First-principles data

formula, space group, theory, remark, energy of mixing from CaHfO2F2 and ZnHfO2F2 in the R3m structure [meV/atom]
CaZnHf₂O₄F₄, "Cm, #8", PBEsol, doubtful: the cell and its end members may not have kept one structure, -16.21